Task: estimate the optB86b-vdW result for monoclinic Mg$_{3}$Al$_{2}$Cd$_{2}$ (Cm) (remark: doubtful: it includes the strain energy of another functional's geometry).
Answer: mixing enthalpy with respect to C2/m Mg$_{3}$Al$_{4}$ and C2/m Mg$_{3}$Cd$_{4}$ 32.71 meV/atom